Simulation summary

MgInAlS4 (I-4)
functional: r2SCAN+rVV10
bulk modulus: 40 GPa

Ag13Cd3 (Amm2)
functional: r2SCAN+D4
bulk modulus: 103 GPa

MgZnSe2 (P-4m2)
functional: r2SCAN+rVV10
bulk modulus: 58 GPa

Sc4ZrO (R-3m)
functional: r2SCAN meta-GGA
bulk modulus: 81 GPa